Computed values

We ran PBEsol on HfTa2W8 (space group C2/m) and found that its calculated energy band gap is 0.00 eV.

When Rb3TaSeTe3 (space group R3m) (keeping the K3TaSeTe3 lattice) is calculated with PBEsol, the ⟨d_NN⟩ is 2.784 angstrom and the average nearest-neighbor distance at the 5-coordinate Rb site is 3.466 angstrom.

When ZnHgSSe (space group P3m1) (under biaxial strain of -3% in the (10-10) plane) is calculated with MACE-MPA-0+D3(BJ) (machine-learned potential) (remark: without LO-TO splitting), the highest-frequency Γ mode without LO–TO splitting is 304 cm-1.

When Fe5PdPt6 (space group Immm) is calculated with EAM (force field), the lowest zone-center optical phonon frequency (negative if imaginary) is 63.54 cm-1.

When Ti8Si2C3N (space group Cm) (shear strain of +3% between the [001] and [010] directions) is calculated with r2SCAN, the ⟨d_NN⟩ is 2.167 angstrom, the shortest N–X distance (X in the first shell) is 2.073 angstrom and the first-shell N bond distance (max.) is 2.226 angstrom.

When Ca2TeF2 (space group P-3m1) (under biaxial strain of -1.5% in the (11-20) plane) is calculated with r2SCAN+SOC, the strain energy is 3.125 meV atom⁻¹ and the half-trace of the in-plane stress tensor (compression negative) is -1.623 GPa.

When NiPd3 (space group Cmmm) is calculated with LDA, the calculated energy band gap is 0.00 eV.

When MnPtTe (space group R3m) is calculated with SevenNet-0 (machine-learned potential), the V/N is 20.9 Å³/atom.